Calculated properties

crystal, symmetry, case, theory, remark, result
Pd diffusion along the Σ5 (210)[001] symmetric tilt grain boundary in fcc Rh, -, -, RPBE, the same calculation in r2SCAN missed its lab check, segregation energy relative to the most stable site in bulk Rh (negative = favourable) -0.40 eV
a-In–Ga–Zn–O with cation ratio In:Ga:Zn = 3:2:1, -, "In atom (bonded to 5 O; 3.94 Å from the defect) at an O vacancy (charge +2; the missing O was bonded to 1 In, 2 Ga and 1 Zn; nearest metals In at 2.3 Å, Ga at 2.3 Å, Ga at 2.4 Å, Zn at 2.9 Å and Ga at 3.0 Å)", LAK on r2SCAN geometries, "such values missed their lab check, which had only other elements; a learned potential made the glass", indium-115 quadrupolar coupling C_Q -320 MHz
a-In–Ga–Zn–O with cation ratio In:Ga:Zn = 3:1:1, -, "O atom (bonded to 3 In; to 4 In without the defect; 3.25 Å from the defect) at an O vacancy holding two H (charge +2; as one H on metal and a hydroxyl; the missing O was bonded to 4 In; nearest metals In at 2.1 Å, In at 2.5 Å, In at 2.6 Å, In at 3.1 Å and In at 3.7 Å)", r²SCAN, such values missed their lab check; a learned potential made the glass, nuclear quadrupole coupling constant C_Q of ¹⁷O -3.84 MHz; asymmetry parameter of the nuclear quadrupole interaction 0.52
bare Co(0001), -, "band of the Mo-Cl stretch of Cl bonded to Mo (one mode per cell) at the reacting site after the step MoO2Cl2 → MoO2Cl* + Cl*, 0.8 nm² cell", r2SCAN+rVV10, not checked against measurements; the product may have lower forms, absolute IR intensity A per cell (E-field perpendicular to the surface) 30 km/mol
a-In–Ga–Zn–O with cation ratio In:Ga:Zn = 2:3:1, -, "H atom (neighbours Ga at 1.68 Å (which has 4 O), In at 2.00 Å (5 O); nearest O at 2.42 and 2.44 Å) at an O vacancy with one H 5.5 Å away (charge +1; as H on metal; the missing O was bonded to 1 In and 2 Ga; the metals nearest to the vacant site are Ga at 1.8 Å, Ga at 2.1 Å, In at 2.3 Å, Ga at 2.8 Å and Ga at 3.3 Å)", LAK on r2SCAN geometries, "such values missed their lab check, which had only other elements; a learned potential made the glass", C_Q(²H) 0.053 MHz; asymmetry parameter of the nuclear quadrupole interaction 0.68
a shorted capacitor of polar (Pca21) Hf0.5Zr0.5O2 (111) between Ru(0001) electrodes, -, "6 cation planes thick, ordered alloy, hcp Ru strained to fit the film, abrupt single-domain model, polarization counted from cubic fluorite, with In in place of all the outermost cations and 1/2 O removed for each outermost cation at its top interface, polarized toward the top interface, at the interface that the polarization points away from", r2SCAN+rVV10, not checked against measurements, number of contacts per unit area between film Hf and electrode Ru atoms 15.5 per nm²; smallest interatomic separation between film-side Hf and electrode-side Ru 3.01 Å; mean separation of film Hf and electrode Ru atoms in contact across the interface 3.44 Å
wurtzite AlN, P63mc, "Ir on Al's site, net spin 3 μB at charge -1 and 2 μB at charge -2", r²SCAN, this method missed its lab check, (2-/-) charge transition level above the VBM 3.68 eV; (2-/-) charge transition level below the CBM 1.23 eV
SiO2 on the polar faces of 4H-SiC, -, C atom (bonded to 3 Si at 1.77 to 1.79 Å; 2.4 Å from the defect's centre; 1.0 Å into the 4H-SiC from the interface at the Si face (0001) of 4H-SiC) at a Si vacancy with added 2 H (charge -2; 3.4 Å into the 4H-SiC from the interface at the Si face (0001) of 4H-SiC) in a stack, HSE, one small model of the interface, ground-state intrinsic atomic orbital charge q_IAO of C -1.23 e
Ge, Fd-3m, "interstitial Cu at the 90° Shockley partial, Burgers vector 1/6⟨112⟩, line along ⟨110⟩, glide plane (111), core structure: glide set, with the single-period reconstruction, one defect per 16.1 Å of line", dielectric-dependent r2SCAN hybrid on r2SCAN geometries, "the same calculation in r2SCAN missed its lab check in Si; the clean core has a lower form, which was corrected for; an electronic state is unsure", "binding energy to the dislocation (positive = attractive) for a mid-gap Fermi level, charge state -1 at the core and +1 in the bulk 0.78 eV"
tungsten mononitride, Pm-3m, "interstitial bromine diffusion, in its equilibrium configuration Br kicks out a host N atom and occupies its site", r2SCAN+rVV10 + harmonic transition-state theory on rescaled r2SCAN geometries and vibrations, "not checked against measurements; the lowest interstitial has a host atom off its site, which may take a high barrier to reach; in the undisturbed crystal it would dissolve less, bind to vacancies much more strongly and perhaps move faster; the small cell strains the interstitial, raising its energy; one saddle of the network is mostly a move of host atoms, with an assumed prefactor; a lower path may have been missed; most of the impurity would be trapped at vacancies, so a measured diffusivity would be lower", "log10 diffusivity (m²/s, T = 100 °C) -76.2; log10 diffusivity (m²/s, T = 400 °C) -45.9; log10 diffusivity (m²/s, T = 800 °C) -31.9; activation energy for diffusion from the Arrhenius slope at 400 °C 5.03 eV; log₁₀[D₀/(m² s⁻¹)] at 400 °C -8.3"
the reaction Al(CH3CH(CH2)CH3)Cl2* → AlCl2* + CH3CH(CH2)CH3* on Al-terminated NiAl(100), -, -, RPBE//rev-vdW-DF2, "the barrier may be far too high, as the top wasn't joined to the reactant; no saddle, as the path falls straight to the products", "E_max(proposed path) − E(adsorbed reactant) 0.62 eV; apparent activation energy along the proposed path, relative to the reactant in the gas phase -0.97 eV"
extra H atom at an interstitial site near the amorphous HfO2/amorphous Al2O3 interface, -, "1.9 Å from interface 1 in a-Al2O3, bonded to 1 O for q = +1 and to 2 Al for q = -1", TASK, "one site in one model; one charge is only metastable; the H stays a proton, with its electrons on the stack's own atoms; the same calculation in HSE06 missed its lab check", "ε(+1/0) − E_VBM, a-HfO2 5.78 eV"
amorphous Ga-Zn-O with Ga:Zn = 2:1, -, "Zn atom (neighbours O at 1.91, 1.94, 1.98 and 2.02 Å; nearest metal Zn at 2.94 Å; 4.19 Å from the defect) at an O vacancy (charge +1; the missing O was bonded to 2 Ga and 2 Zn; nearest metals Zn at 1.8 Å, Zn at 1.8 Å, Ga at 2.1 Å, Ga at 2.4 Å and Ga at 3.5 Å)", HSE06 on r2SCAN geometries, not checked against measurements; a learned potential made the glass; the isotropic part lacks core polarization; this form is never the stable one in HSE06, isotropic value of the ⁶⁷Zn hyperfine A tensor 24.6 MHz; ⁶⁷Zn hyperfine coupling Axx (smallest-magnitude principal value) 23.7 MHz; intermediate-magnitude principal value of the ⁶⁷Zn hyperfine tensor 23.9 MHz; principal ⁶⁷Zn hyperfine coupling constant of largest magnitude 26.1 MHz
the reaction CH3OH* → CH2OH* + H* on Ir(211) precovered with 1.6 acac per nm², -, "1.82 nm² cell, acac: acetylacetonate", harmonic transition-state theory on rev-vdW-DF2, "this method missed its lab check on clean surfaces' barriers; the layer has a lower arrangement that the search missed; the layer rearranges into a higher form than its reference, and a lower one may exist; the search may have missed a lower arrangement of the layer; any barrier to entering the layer is left out", "log10 of the reactive sticking probability at 300 °C, assuming no blocking by the layer -0.4"
interstitial C near the interface of Al2O3 on 4H-SiC(0001), -, "4.4 Å into the 4H-SiC from interface 1, the Si face, (0001), of 4H-SiC against Al2O3, bonded to 1 C + 2 Si at charge +2, bonded to 1 C + 3 Si at charge -2", HSE, one site in one model; this method missed its lab check, "A_iso(C-13) at the site of maximum spin density, q = -1 31.9 MHz"
polar Pca2₁ ZrO2 with cation-site Y and anion-site H fractions of 3.12% and 1.56% respectively, -, "no applied stress, one quasirandom Zr31YO63H supercell, single-domain homogeneous reversal by way of the T phase (P4_2/nmc)", r2SCAN+rVV10, -, transition-state cell volume normalised by the number of cation sites 34.08 Å3; computed energy gap (at the transition state) 4.62 eV
chlorine-passivated Si(100)-2×1 surface with one chlorine atom on each dimer atom, -, "etch step (*Si)2(*SiCl)SiCl + ClF(g) → (*Si)2SiClF + *SiCl2 (ClF breaking the Si-Si dimer bond), periodic slab with a lateral area of 1.18 nm²", HSE06-D3(BJ)//r2SCAN+rVV10 with a ωB97M-V cluster correction, not checked against measurements; the molecule's second half may instead land elsewhere or escape, product energy relative to the separated reactants -3.86 eV
amorphous In-Zn oxide (In:Zn = 1:5), -, nearest metal to an H on metal at an O vacancy holding two H (charge 0), LAK ΔSCF on r2SCAN geometries, not checked against measurements; a learned potential made the glass, "Zn 2p ⟨ΔEb⟩ over 10 Zn sites (zero at the mean Zn binding energy of the film without defects) 0.22 eV; min. ΔBE(Zn 2p) (10 Zn sites, vs. mean Zn BE of the defect-free film) -0.25 eV; Zn 2p core-level binding energy shift relative to the Zn average in the defect-free film (maximum over 10 sites where the atom is Zn) 0.96 eV; 1σ width of the Zn 2p core-level shift (CLS) distribution for the 10 sites where that species is Zn 0.36 eV"
"thermal ALD of ZrAl3 on Al-terminated D023-ZrAl3(110) from Zr(N(CH3)2)3Cp, then Al(CH3)3, then H2", -, "doses: 10 Pa for 2 s then 100 Pa for 10 s then 100 Pa for 10 s, with 5 s purges", a mean-field microkinetic model on r2SCAN+rVV10//rev-vdW-DF2 (worse than guessing on published processes), "this model missed its lab check; the model has no sink for the precursor's carbon, so any that stays limits growth; no growth of ZrAl3, with solid AlN favoured; that may be false, as this functional puts deposition too far uphill; the co-reactant alone keeps depositing its own metal", "net GPC (Al, 300 °C) 0.31 atoms/nm²; net GPC (Zr, 300 °C) 0.00 atoms/nm²"
Be/Sn co-doped rocksalt AlN with 4.17% Be and 4.17% Sn on the cation sites, -, "zero stress, one Al44Be2Sn2N48 special quasirandom structure (SQS)", r2SCAN+rVV10, -, volume per cation 16.74 Å3
amorphous Nb2O5, -, "reaction Nb-O + H2S → Nb-SH + H-O of one molecule with one Nb-O bond, at one 1.94 Å bond picked as typical, with the attacked Nb bonded to 7 O, and the leaving O to 2 Nb at an angle of 166° to the bond", PBE0-D3(BJ) on r2SCAN+rVV10 geometries, not checked against measurements; a learned potential made the glass; the search is unsure in glasses with a metal, energy of the pre-reaction complex relative to the gas-phase molecule and the bare glass 0.32 eV
cubic Y2O3, Ia-3, "Zr on Y's site next to a vacancy of O, charge 0, spin 1/2, on the Y site with 6 O at a mean 2.28 Å, about C1 symmetry, nucleus: O with 1 Zr at 2.14 Å and 3 Y at 2.24 to 2.30 Å, 2.14 Å from the atom with the most spin", PBEsol on HSE06 geometries, "the sign means little, as η is near 1", ¹⁷O quadrupolar coupling constant CQ -1.22 MHz
"the aqueous conversion of [Cu(C9H6NO)(H2O)] (distorted T-shaped, singlet, ligand bound by 1 phenolic O and 1 ring N) to [Cu(C9H7NO)(OH)] (T-shaped, singlet, ligand bound by 1 phenolic OH and 1 ring N, protonated at coordinated phenolic O)", -, "balanced by liquid water; ligand, in any protonation state: 8-hydroxyquinolinate", ωB97M-V/SMD//B3LYP-D4 with no outer waters, not checked against measurements, standard Gibbs free energy change at 25 °C 12.3 kJ/mol
the aqueous oxidation of the Ga-P bond of Ga(OH)2(H2O)-PH2 (a cluster model of GaP) by H2O2, -, "1 further explicit water, etchant at 1 mol/L, multistep oxidation", PBE0-D3(BJ)/SMD//B3LYP-D4, "this method missed its lab check; the change with temperature is unreliable; B3LYP-D4 and ωB97M-V disagree, so the saddle may be misplaced; the metal has fewer neighbors than in many solids, so may react far more easily than its film; the metal may hold too few waters; ωB97M-V's barriers on metals are below measured ones", "log10 k (Eyring, per bond, k in s⁻¹, 80 °C, 1 M etchant) -0.9"